formula & space group & method & interband part of Im ε(ω) at a photon energy of 0.5 eV & interband part of Im ε(ω) at a photon energy of 0.75 eV & interband part of Im ε(ω) at a photon energy of 1 eV & interband part of Im ε(ω) at a photon energy of 1.25 eV & interband part of Im ε(ω) at a photon energy of 1.5 eV & interband part of Im ε(ω) at a photon energy of 2 eV \\
\hline
GaMn3C2 & P63/mmc & r²SCAN & 56 & 28 & 23 & 23 & 23 & 25 \\